Crystal, Symmetry, System, experiment, Method, Result
6H-cadmium diiodide, P3m1, -, CdI2 (phase not stated): bulk modulus = 17.4 GPa, rVV10, bulk elastic modulus 20 GPa
Ba3HfO7Ti, I4mm, -, -, MACE-MPA-0 (machine-learned potential), volume per atom 15 Å3/atom
TaRuRhCo, Pmmm, +1.5% uniaxial strain along [010], -, GGA-PBEsol, longest Ta bond length in the first coordination shell 2.696 Å; average transverse strain -0.504 %
Ge2HfO6Sn, I4/m, -, -, MACE-MPA-0 (machine-learned potential), lowest q = 0 optical phonon frequency ν_opt (minus sign if imaginary) -244.4 1/cm
AgCu2Sn, R-3m, at 4.5 GPa, -, GGA-PBEsol, calculated E_g 0.0 eV
AgCu2Ir, Pmm2, -, -, GGA-PBEsol, formation enthalpy 0.3 eV per atom
S2Se5Zn7, R3m, -, -, LDA, formation enthalpy -0.7 eV per atom
Ga4Mn3Ni9, P4/mmm, -, -, GGA-PBE, "near-Fermi-level density of states (DOS, window half-width ≈ 0.4 eV) 0.605 states/eV per atom; spin polarization near E_F -18.42 %; max. atomic spin moment m_s 3.383 μ_B"
MgCoO2, Pmmm, -2% biaxial strain in the (100) plane, -, rigid-ion Morse (force field), E_strained − E_unstrained 8.212 meV/atom; half-trace of the in-plane stress tensor (compression negative) -7.070 GPa
SSeSnZn, -, "sheet, +1% uniaxial strain in its plane, at right angles to a shortest lattice vector", -, HSE, calculated direct band gap 1.239 eV
YFeO3 (YFO), Pm-3m, -, -, GGA-PBEsol, magnetic moment 0.5 μ_B/atom
N4PbSi2, P21/m, -, -, GGA-PBEsol, lowest q = 0 optical phonon frequency ν_opt (minus sign if imaginary) 16.37 1/cm